1. reaction Ru(CH2CHCHCH2)(PhEt)* → Ru(CH2CHCHCH)(PhEt)* + H* on Ru(0001) precovered with 7.5 H per nm², 1.59 nm² cell, PhEt: ethylbenzene: optB88-vdW//rev-vdW-DF2 (remark: the same calculation in rev-vdW-DF2 missed its lab check on clean surfaces' barriers; the barrier may be far too high, as the path may not begin at the reactant's lowest pose) E_TS − E_IS, with the adsorbed reactant as initial state 0.88 eV, apparent activation energy relative to the gas-phase reactant -2.16 eV, transition-state destabilization relative to the clean surface, both energies referenced to the gas (positive = less stable) 0.44 eV
2. the reaction AlF* → Al* + F* on Mo(321): optB88-vdW//rev-vdW-DF2 (remark: the same calculation in rev-vdW-DF2 missed its lab check) E_TS − E_IS, with the adsorbed reactant as initial state 0.44 eV, apparent activation energy relative to the gas-phase reactant -2.52 eV